Calculated properties

DFT-HSE06 run on m-zirconia, magnesium–germanium defect pair (Mg_Zr–Ge_Zr), charge -1, spin 1/2, about C1 symmetry, nucleus: Zr with 7 O at 2.01 to 2.33 Å, 2.16 Å from the atom with the most spin (remark: this charge is never the stable one; the isotropic part is numerically unsure by about 3 MHz; the isotropic part lacks core polarization) finished: isotropic component of the ⁹¹Zr hyperfine tensor = 13.9 MHz
transition-state theory on rev-vdW-DF2 with r2SCAN+rVV10's prefactor run on a single Mg adatom on bare wurtzite ZnO(10-10) (remark: the same calculation in r2SCAN+rVV10 missed its lab check on barriers; the adatom is metastable, as it's lower once it enters or rearranges the surface) finished: single-path hopping rate in the most favorable direction at 25 °C = 1.2e+08 s⁻¹, single-path hopping rate in the most favorable direction at 100 °C = 1.1e+09 s⁻¹, single-path hopping rate in the most favorable direction at 250 °C = 1.2e+10 s⁻¹, single-path hopping rate in the most favorable direction at 400 °C = 4.8e+10 s⁻¹
r2SCAN+rVV10 run on phosphosilicate glass (PSG) with P:Si = 1:8 (Si32P4O74 model), reaction P-O + HBr → P-Br + H-O of one molecule with one P-O bond, at one 1.58 Å bond picked for a low transition state and for a low product, with the attacked P bonded to 4 O, and the leaving O to 1 P and 1 Si at an angle of 143° to the bond, in the product (remark: the glass is a bond-switching model) finished: distance of the departing oxygen atom from the attacked phosphorus atom = 3.44 Å, interatomic distance from the attacked P center to the Br of the reacting molecule = 2.19 Å, distance between the Br of the molecule and the transferred H = 5.51 Å, distance between the leaving-group oxygen and the transferring hydrogen = 0.98 Å
PBE0-D3(BJ)//ωB97X-D3(BJ) run on gaseous Ni(OH)(dmap)⁺, doublet, cation of: (1-dimethylamino-2-propoxo)(hydroxo)nickel finished: Eel(quartet) − Eel(doublet) = 0.32 eV
HSE06 ΔSCF on r2SCAN+rVV10 geometries run on fluorine-terminated m-HfO2(001) with a bridging F density of 7.6 nm⁻², surface Hf atom (bonded to 5 O and F, and to 2 F of the adsorbate; 1.4 Å below the adsorbate-free surface's top heavy atom) beside reacted F2 (split into 2 × F (on Hf)), coverage 0.95 per nm² (remark: its lab check passed, but had no case like this; one of several forms of this termination; the surface is metastable, as it has a lower form; its calibration, in a metal, may not carry over; other products may be lower; less sure for a transition metal in a compound) finished: Hf 4f7/2 core-level binding energy (CLBE, from the surface's pre-adsorption vacuum level, aligned to one measured peak) = 22.77 eV
DFT-HSE06 run on zinc-blende GaAs (F-43m), Se on As's site next to a vacancy of Ga, charge 0, spin 1, about Cs symmetry, nucleus: Ga with 4 As at 2.46 to 2.48 Å, 4.52 Å from the atom with the most spin, mean of 2 alike (remark: the ground state is unsure; the isotropic part lacks core polarization) finished: A_iso(⁶⁹Ga) = 17.6 MHz, axial hyperfine coupling constant b of ⁶⁹Ga (with A∥ = a + 2b) = 4.76 MHz
PBEsol with a finer k-mesh on r2SCAN+rVV10 geometries run on a shorted capacitor of polar (Pca21) ZrO2 (001) between Mo(110) electrodes, 8 cation planes thick, bcc Mo strained to fit the film, abrupt single-domain model, polarization counted from cubic fluorite, with 1/2 F added for each outermost cation at its top interface, at the bottom electrode (remark: the same calculation in r2SCAN+rVV10 missed its lab check; includes any change in the interface's bonding) finished: change in electron Schottky barrier height on polarization reversal (P away from minus toward the electrode) = -0.02 eV
a collision-limit estimate on ωB97M-V//PBE0-D3(BJ) run on gas-phase reaction LaCp2(OH) → LaCp2 + OH (remark: not checked against measurements) finished: log10(k∞,max/s⁻¹) at 200 °C = -40.8, log10(k∞,max/s⁻¹) at 300 °C = -30.6, log10(k∞,max/s⁻¹) at 400 °C = -23.5
ωB97M-V/SMD//B3LYP-D4 with 12 explicit outer waters run on [VO2(C2H4O2)2(H2O)2]⁺ in aqueous solution, octahedral, singlet, ligand bound by 2 carboxyl O, protonated at carboxyl O ×2; ligand, in any protonation state: acetate finished: combined IAO charge of all outer-sphere H2O molecules = 0.36 e
ωB97X-D3(BJ) run on pre-abstraction complex for RuH2(PF3)4 + Cl → RuH(PF3)4 + HCl (gas phase), doublet finished: r_Ru–H (bond cleaved in the reaction) = 1.61 Å, bond order (Mayer) of the Ru–H bond broken on going from reactants to products = 0.78, r(Cl–H) for the bond made in the reaction = 2.60 Å, bond order (Mayer) of the Cl–H bond formed on going from reactants to products = 0.03
DFT-r2SCAN run on single interstitial Li atom in a-W50Si20N30, relaxed from the largest voids, mean over sites (remark: this method missed its lab check; a learned potential made the glass; single hops understate the barrier to diffusion) finished: minimum single-hop barrier = 1.65 eV, dissolution energy at the saddle point of the lowest-barrier hop, relative to bulk Li = 1.08 eV
LDA on r2SCAN+rVV10 geometries run on antipolar o-ZrO2 (001) film (Pbca, freestanding, 6 cation layers thick), indexed on a 10.1 × 5.3 × 5.1 Å cell, bare, doped with 1 Ti for Zr per 53 Å² cell, dopants in the second cation layer (remark: not checked against measurements; includes a lasting rearrangement of the host) finished: ΔE_sol (host + rutile TiO2 → doped host + monoclinic ZrO2) = 0.356 eV per Ti, doping-induced shift of the dopant-side vacuum level relative to the far-side vacuum level = 0.66 eV
DFT-r2SCAN run on polar orthorhombic (Pca21) ZrO2 with Ce on 12.5% of the cation sites, with the dopants filling adjacent cation planes in turn, normal to the polar phase's a axis, stress-free, Zr28Ce4O64 cell, single domain, axis 1 the long one and 3 along the polarization as counted from fluorite (remark: not checked against measurements) finished: e33 piezoelectric coefficient = -1.85 C m⁻², e31 piezoelectric coefficient = -1.88 C m⁻², e32 piezoelectric coefficient = -2.06 C m⁻², e15 piezoelectric coefficient = -0.25 C m⁻², e24 piezoelectric coefficient = 0.72 C m⁻²
optB88-vdW//rev-vdW-DF2 run on COOH adsorbed on Ru(10-15) precovered with 0.6 cymene per nm², 1.69 nm² cell, cymene: p-cymene (remark: the same calculation in rev-vdW-DF2 missed its lab check on clean surfaces; the search may have missed a lower arrangement of the layer) finished: formation energy w.r.t. H2O(g) + CH4(g) + H2(g) = 0.65 eV
r2SCAN+rVV10 run on isolated Au adatom on Cu(110) under 3% biaxial compressive strain finished: d(ad–Cu), shortest, most stable site = 2.56 Å, adatom height at the lowest-energy site, relative to the outermost atom of the clean surface = 1.41 Å, net Bader charge at the lowest-energy adsorption site = -0.42 e, unsigned Hirshfeld spin moment of the adatom in its ground-state adsorption site = 0.00 Bohr magnetons
rev-vdW-DF2 run on atomic N adsorbed on Si-terminated TaSi2(10-12) precovered with 7.9 Si per nm², 1.53 nm² cell (remark: the surface itself rearranges) finished: q_ads (Bader) = -2.03 e, adsorption-induced work function change = -0.05 eV, highest harmonic vibrational frequency of the adsorbate = 730 cm-1
DD-r2SCAN + one-dimensional multiphonon theory with HSE06 coupling run on ordered Hf0.5Zr0.5O2 (Pc, No. 7), carbon replacing oxygen (C_O), on the O site with 2 Hf + 2 Zr neighbours at a mean 2.19 Å, net spin 0 μB at charge +2 and 1 μB at charge +1, in a metastable form at charge +1 (remark: it has rearranged away from the named sites; one charge is never the lowest (negative U); from an extrapolated curve; near or past the s-wave limit, so it only shows fast capture; such values missed their lab check badly, and real capture can be far faster) finished: direct non-radiative multiphonon capture cross-section for electrons at room temperature, defect initially in charge state +2 = 4.9e-14 cm²
DFT-HSE06 run on InAl3As4 (P-43m), Bi on Al's site, an ordered alloy finished: nearest-neighbour Bi–As distance, charge state +2 = 2.68 Å, Bi displacement from the ideal lattice site, charge state +2 = 0.00 Å, nearest-neighbour Bi–As distance, charge state +1 = 2.75 Å, Bi displacement from the ideal lattice site, charge state +1 = 0.00 Å, nearest-neighbour Bi–As distance, charge state 0 = 2.79 Å, Bi displacement from the ideal lattice site, charge state 0 = 0.01 Å
optB88-vdW//rev-vdW-DF2 run on SiH(CH3)3* → SiH(CH3)2* + CH3* step on acac-precovered Ir(111) (3.1 acac nm⁻²), 1.61 nm² cell, acac: acetylacetonate (remark: the same calculation in rev-vdW-DF2 missed its lab check on clean surfaces' barriers; the layer has a lower arrangement that the search missed; the layer rearranges into a lower form than its reference; the search may have missed a lower arrangement of the layer; the barrier may be too low, as DFT didn't follow the whole path) finished: forward activation barrier from the adsorbed reactant = 2.64 eV, apparent activation energy relative to the gas-phase reactant = 2.16 eV
HSE06 on r2SCAN+rVV10 geometries run on zinc blende AlN co-doped with 16.7% Li and 16.7% P on the cation sites, stress-free, one quasi-random Al32Li8P8N48 cell (remark: this method missed its lab check) finished: theoretical band gap (counting any defect levels) = 2.64 eV
RPBE on r2SCAN geometries run on Nb4N3 (I4/mmm, No. 139), platinum diffusing by the vacancy mechanism, on Nb's site, paired with a vacancy of Nb, rich limits set by the pure elements or spontaneous vacancies, ignoring other compounds (remark: the same calculation in r2SCAN missed its lab check; diffusion in real samples may be far faster) finished: Q with thermal equilibrium vacancies (Nb-rich limit) = 4.28 eV, Q with thermal equilibrium vacancies (N-rich limit) = 2.91 eV
RPBE at r2SCAN's lattice run on hafnium silicate (HfSiO4) (I41/amd, No. 141), phosphorus–nitrogen defect pair (P_Si–N_O), charge +1, Cs symmetry, local vibrational mode: the only one (remark: its lab check passed, but had no case like this; may lie within the host's longitudinal optical band) finished: ω_harm = 1114 cm-1
DFT-r2SCAN run on interstitial H near the interface of SiO2 on GaN(1-100), 2.1 Å into the amorphous SiO2 from interface 1, bonded to 1 O at charge +1, bonded to 1 Ga at charge -1 (remark: one site in one model; shallow levels aren't counted) finished: lowest-energy charge state over the entire GaN bandgap = 1 e
PBEsol on HSE06 geometries run on beta-Si3N4 (P63/m), Nb on Si's site, charge -1, spin 1, about Cs symmetry, nucleus: Si with 4 N at 1.67 to 1.76 Å, 3.02 Å from the atom with the most spin, mean of 2 alike finished: atomic spin population (Voronoi partitioning) = 0.042 electrons
rev-vdW-DF2//r2SCAN+rVV10 run on GaN(0001) (0.75 ML OH and 0.25 ML H2O filling the Ga top sites) + 7.6 HCl adsorbed per nm², reaction HCl(g) → HCl(surface, split or whole), 1.05 nm² cell (remark: not checked against measurements; a rebuilt layer, which a real surface needn't reach; the polar slab has an unscreened field; the starting surface has a lower form) finished: coverage-averaged reaction energy, 0 → this coverage = -1.19 eV, average ΔE of reaction over the coverage range from 5.7 per nm² to the present coverage = -0.91 eV
DFT-r2SCAN run on H diffusion along the Σ11 (113)[1-10] symmetric tilt grain boundary in fcc Au (remark: this method missed its lab check) finished: Em(H_i) along [1-10] = 0.20 eV, Em(H_i) along [33-2] = 0.25 eV
DFT-PBEsol run on amorphous Ir24Ta36N40 (a-Ir24Ta36N40), melt-quenched (remark: its elements have begun to separate, so it may depend on the cell's size; a learned potential made the glass) finished: typical Ir–Ir NN distance = 2.60 Å, characteristic distance from Ir to its nearest Ta neighbour = 2.60 Å, characteristic distance from Ir to its nearest N neighbour = 2.59 Å, typical Ta–Ta NN distance = 3.02 Å, characteristic distance from Ta to its nearest N neighbour = 2.01 Å, typical N–N NN distance = 2.65 Å
rev-vdW-DF2 run on the reaction Ti(N(CH3)2)3(Cp)* → Ti(N(CH3)2)2(Cp)* + N(CH3)2* on Si-terminated C54-TiSi2(111) precovered with 3.3 N(CH3)2 per nm², 1.82 nm² cell (remark: this method missed its lab check on clean surfaces' barriers) finished: forward activation barrier from the adsorbed reactant = 1.90 eV, apparent activation energy relative to the gas-phase reactant = 1.20 eV
DFT-r2SCAN run on gallium zinc oxide (amorphous, 5 Ga per 1 Zn), O atom (bonded to 3 Ga; 3.41 Å from the defect) at an O vacancy (charge +2; the missing O was bonded to 3 Ga; nearest metals Ga at 1.5 Å, Ga at 2.0 Å, Ga at 2.8 Å, Ga at 3.0 Å and Ga at 3.4 Å) (remark: such values missed their lab check; a learned potential made the glass; the sign means little, as η is near 1) finished: C_Q(¹⁷O) = 3.89 MHz, asymmetry parameter η of the electric field gradient tensor = 0.96
r2SCAN with semicore states run on amorphous 3:2:1 indium-gallium-zinc oxide, Ga atom (bonded to 4 O at 1.81 to 1.90 Å), defect-free, quenched sample 7 (remark: such values missed their lab check; a learned potential made the glass; the sign means little, as η is near 1) finished: gallium-71 quadrupolar coupling C_Q = 14.0 MHz
r2SCAN-D4/SMD//B3LYP-D4 run on SiF3–N(CH3)SiH3 + H2O (aqueous Si–N cleavage, SiCN cluster model), 3 further explicit waters, in pure water, associative path (remark: this method missed its lab check; the change with temperature is unreliable; ωB97M-V's Si-N barriers are far below those from measured etch rates) finished: log10 of the Eyring rate constant per bond (s⁻¹) in pure water at 80 °C = 6.0, log10 of the Eyring rate constant per bond (s⁻¹) in pure water at 160 °C = 5.8
LAK ΔSCF on r2SCAN geometries run on amorphous 2:3:1 indium-gallium-zinc oxide, O atom (neighbours Ga at 1.89 Å (which has 5 O), In at 2.12 Å (5 O), In at 2.34 Å (6 O), In at 2.42 Å (4 O); 2.52 Å from the defect) at an O vacancy (charge 0; the missing O was bonded to 2 In, 1 Ga and 1 Zn; nearest metals In at 1.9 Å, Ga at 2.2 Å, Zn at 2.4 Å, In at 2.8 Å and Ga at 3.5 Å) (remark: not checked against measurements; a learned potential made the glass) finished: EB(O 1s) − ⟨EB(O 1s, defect-free film)⟩ = 0.14 eV